First-principles data

We ran DFT-PBEsol on Pd7V (space group Fm-3m) and found that its net spin moment is 0.14 μB/atom.
We ran DFT-PBEsol on Bi2NaO6Ta (space group R3) and found that its static dielectric constant is 27.9.